{"compound": "Zr3Si2", "space_group": "P4/mbm, No. 127", "system": "(100) slab, 10.7 Å film", "method": "GGA-PBE", "calculated band gap Eg [eV]": 0.00}
{"compound": "ZnSe", "system": "(110) slab, 5.9 Å film", "experimental value": "ZnSe (F-43m): band gap 2.7 eV (p-type)", "method": "HSE", "calculated band gap Eg [eV]": 2.81}